{"compound": "Au3Ag (100) surface", "space_group": "#139", "system": "6.1 Å thick layer", "method": "DFT-r2SCAN", "mean density of states in a window of roughly ±0.2 eV centred on EF [states/eV per atom]": 0.240}
{"compound": "HfPt4In", "space_group": "P21/m", "system": "Ir substituting for Pt (next to 3 Hf, 1 In and 8 Pt), 1 in 16", "method": "DFT-r2SCAN", "cell length a [Å]": 3.999, "length of lattice vector b [Å]": 5.584, "c-axis length [Å]": 9.643, "doped-site bond distance d_avg, averaged over the 12 nearest neighbours [Å]": 2.814, "lattice volume change on a per-atom basis [%]": -0.250}
{"compound": "LiCrS2", "space_group": "#12", "system": "Cr_Li⁰ defect, 32-atom supercell", "method": "rMS-RPBEl", "net magnetic moment of the simulation cell (spin only) [μ_B]": 5.001, "max. atomic spin moment ms [μ_B]": 3.752}
{"compound": "K2NaCrH6", "space_group": "#225", "method": "DFT (LDA)", "max. atomic spin moment ms [μ_B]": 2.914}
{"compound": "Zr2WTi2C5", "space_group": "#166", "system": "P_C defect (next to 6 Ti), 1/20 substitution", "method": "OFR2", "mean density of states in a window of roughly ±0.4 eV centred on EF [states/eV per atom]": 0.260}
{"compound": "BaTiBi3", "space_group": "#194", "method": "PBEsol+DMFT", "highest long-lived on-site d-electron moment in the paramagnetic (PM) phase [μ_B]": 0.150, "largest instantaneous d-shell magnetic moment [μ_B]": 1.624, "quasiparticle mass renormalization": 1.090}
{"compound": "antiperovskite Sr3SnO", "space_group": "Pm-3m", "system": "Se substituting for Sn, 1 in 8", "method": "TM", "net magnetic moment of the simulation cell (spin only) [μ_B]": 0.000, "max. atomic spin moment ms [μ_B]": 0.000}
{"compound": "Hf5ZrO2", "space_group": "#5", "method": "DFT-r2SCAN", "average volume per atom [Å³ per atom]": 17}
{"compound": "NaAlPb2O6", "space_group": "#146", "system": "Li_Na defect, 1/4 substitution", "method": "DFT-HSE06", "calculated largest Eg near the Fermi energy [eV]": 1.801, "calculated E_LUMO − E_HOMO [eV]": 1.801}
{"compound": "Au6AgSn8", "space_group": "#148", "system": "In_Sn defect (6-fold site), 1/16 substitution", "method": "DFT-r2SCAN", "mean density of states in a window of roughly ±0.4 eV centred on EF [states/eV per atom]": 0.381}
{"compound": "TaMo4Se10", "space_group": "P1", "method": "MS1", "mean density of states in a window of roughly ±0.4 eV centred on EF [states/eV per atom]": 0.336}
{"compound": "C14 NbCo2", "space_group": "#194", "system": "Hf_Nb defect, 1/12 substitution", "method": "SevenNet-0 (machine-learned potential)", "substitution energy E_sub [eV]": -0.6}
{"compound": "ZrFe3B2", "space_group": "#191", "method": "MACE-MPA-0 (machine-learned potential)", "average volume per atom [Å³ per atom]": 11}
{"compound": "Sc2CrIr5B2", "space_group": "#127", "system": "Ga_B defect, 1/8 substitution", "method": "r2SCAN+rVV10", "mean density of states in a window of roughly ±0.4 eV centred on EF [states/eV per atom]": 0.379, "spin polarisation near the Fermi level [%]": 53.87, "net magnetic moment of the simulation cell (spin only) [μ_B]": 11.31, "max. atomic spin moment ms [μ_B]": 2.780}
{"compound": "YPt2Cu", "space_group": "#139", "system": "Ta_Y defect, 1/8 substitution", "method": "DFT-HSE06", "mean density of states in a window of roughly ±0.4 eV centred on EF [states/eV per atom]": 0.267}
{"compound": "Tb2BiO2", "space_group": "I4/mmm", "system": "(101) surface, 3.7 Å film", "method": "BEEF-vdW", "net spin moment [Bohr magnetons per atom]": 2.4}